Computed values

- Hf2MoSi2 in No. 127, (211) facet: DFT (r2SCAN) work function 4.13 eV
- Ti2Fe3Pt3 in No. 47, (111) facet: DFT (r2SCAN) work function 4.36 eV
- LaPd2ZnAl in No. 129, (100) facet: DFT (r2SCAN) work function 3.78 eV
- Mn3Co in No. 63, (221) facet: DFT (r2SCAN) work function 4.58 eV
- Zr5Ga2C3 in R-3m, (01-12) surface: DFT (r2SCAN) work function 3.36 eV
- Li2PtAl in F-43m, (110) surface: DFT (r2SCAN) work function 3.87 eV
- TiFeSi in P-62m, (120) surface: DFT (r2SCAN) work function 3.63 eV
- orthorhombic triiron boride in No. 62, (100) facet: DFT (r2SCAN) work function 4.02 eV
- Nb8Mn in No. 139, (332) facet: DFT (r2SCAN) work function 3.84 eV
- Ti4ZnGa5 in No. 83, (100) facet: DFT (r2SCAN) work function 4.50 eV
- LaPt2Si in No. 63, (150) facet: DFT (r2SCAN) work function 3.63 eV
- LaNi4Si in No. 65, (221) facet, no spin: DFT (r2SCAN) work function 3.62 eV
- Sc2NbNi9 in No. 194, (0001) facet, no spin: DFT (r2SCAN) work function 4.53 eV
- fluorite-type AuIn2, (331) facet: DFT (r2SCAN) work function 4.23 eV
- MgNi4As2 in No. 136, (111) facet, no spin: DFT (r2SCAN) work function 4.64 eV
- ScTi2N3 in No. 164, (10-12) facet: DFT (r2SCAN) work function 2.48 eV
- MnAl3 in Cmcm, (001) surface: DFT (r2SCAN) work function 4.42 eV
- BaPd3P2 in No. 12, (10-1) facet: DFT (r2SCAN) work function 2.45 eV
- Y5Au2 in No. 15, (11-3) facet: DFT (r2SCAN) work function 3.21 eV
- L21 TmPd2Sn, (110) facet: r2SCAN+rVV10 work function 3.79 eV
- ScIn in No. 123, (110) facet: DFT (r2SCAN) work function 3.82 eV
- TiV5 in No. 12, (31-1) facet: DFT (r2SCAN) work function 3.67 eV
- YPtCu in No. 63, (001) facet: DFT (r2SCAN) work function 3.83 eV
- WFe2 in I4/mmm, (101) surface: DFT (r2SCAN) work function 4.37 eV
- Co3Ga2 in No. 123, (105) facet: DFT (r2SCAN) work function 4.71 eV
- Sn5Se6 in No. 12, (51-1) facet: r2SCAN+rVV10 work function 4.75 eV
- Nb2C in Pnma, (211) surface: DFT (r2SCAN) work function 4.31 eV
- Zr5Sn4 in No. 193, (30-34) facet: DFT (r2SCAN) work function 4.07 eV
- Th3AlC3 in No. 123, (110) facet: DFT (r2SCAN) work function 2.55 eV
- TmNiGa in Pnma, (101) surface, no spin: DFT (r2SCAN) work function 3.19 eV
- Y2Ru in No. 140, (100) facet: DFT (r2SCAN) work function 2.37 eV
- delta-Ni2Al3, (01-12) facet, no spin: DFT (r2SCAN) work function 4.76 eV